DFT results

With r2SCAN, we obtain for PaNi2H6 (space group P6/mmm) a ⟨q_Bader⟩(Pa) of 1.98 e, a ⟨q_Bader⟩(Ni) of 0.20 e and a ⟨q_Bader⟩(H) of -0.39 e.